Formula; Symmetry; Method; Result
triclinic C₂₆H₁₀F₂N₄S₂; No. 2; r2SCAN+rVV10; "3p-projected electron count per S site in the occupied bands 3.8; VBM-referenced center of mass of the occupied S 3p partial DOS -3.69 eV; 2p-projected electron count per F site in the occupied bands 5.2; VBM-referenced center of mass of the occupied F 2p partial DOS -6.85 eV"
Sr2GdTaO6; C2/m; r2SCAN; "5d-projected electron count per Gd site in the occupied bands 1.3; VBM-referenced center of mass of the occupied Gd 5d partial DOS -2.46 eV; 4f-projected electron count per Gd site in the occupied bands 7.1; VBM-referenced center of mass of the occupied Gd 4f partial DOS -1.73 eV; 5d-projected electron count per Ta site in the occupied bands 2.3; VBM-referenced center of mass of the occupied Ta 5d partial DOS -3.37 eV"